DFT results

Within r2SCAN on r2SCAN+rVV10 geometries, a slab model of the tetragonal HfO$_{2}$ (101) surface (P42/nmc, free-standing, 6 cation layers) (indexed on a 3.6 × 3.6 × 5.2 Å cell, with 2 H2O taken up on each face, doped with 2 N for O and 1 O vacancy per 45 Å² cell, dopants in the middle layers) (remark: not checked against measurements) is found to have a nitrogen incorporation energy with uptake of NH$_{3}$ and release of H$_{2}$O of 2.565 eV per N. Within r2SCAN+rVV10, the etch step (*O)3SiF + HF(g) + NH3(g) → (*O)2SiF2 + *OH + NH3(g) (HF breaking the Si-O back bond, with NH3 as the proton's relay) on amorphous SiO$_{2}$ surface with 1.4 free OH/nm² (central Si with r(Si–F) = 1.58 Å and r(Si–O) = 1.63, 1.63, 1.65 Å before reaction, scissile bond 1.65 Å, A$_{cell}$ = 1.45 nm²) (remark: one patch of a glass that a learned potential made; one site of one small amorphous model; the surface is metastable, as it has a lower form) is found to have a ZPE contribution to E$_{coads}$ of both molecules before reaction of 0.16 eV and a zero-point energy correction to the reaction energy from separated reactants to separated products of 0.12 eV. [WO$_{2}$(C$_{6}$H$_{4}$O$_{2}$)$_{2}$]²⁻ in aqueous solution (distorted octahedral, singlet, ligand bound by 4 phenolic O; ligand, in any protonation state: catecholate) was studied in B3LYP-D4/C-PCM with no outer waters, where its shortest bond length from W to the ligand's phenolic O equals 2.002 Å, its longest bond length from W to the ligand's phenolic O equals 2.148 Å and its W–O distance (terminal oxo) equals 1.765 angstrom. a free-standing (111) film of 6 cation layers cut from polar orthorhombic (Pca21) Hf0.5Zr0.5O2 (polar axis c, Hf and Zr in alternate planes, 1×2 cell, with 2 × (OH⁻ added on the positive face and H⁺ added on the negative face), doped with 2 Y for Hf and 1 O vacancy per 91 Å² cell, dopants in the middle layers) was studied in one-shot HSE06 on r2SCAN+rVV10 orbitals and geometries (remark: not checked against measurements; sensitive to the arrangement of H; the k-mesh can miss a band edge), where its ionisation energy of the positively polarised face equals 7.32 eV, its ionisation energy I of the surface with negative bound charge equals 6.60 eV, its electron affinity (EA) on the face with positive polarisation charge equals 2.58 eV, its E$_{vac}$ − E$_{CBM}$ at the negative polar face equals 1.87 eV and its theoretical band gap E$_{g}$ (counting any surface states) equals 4.74 eV.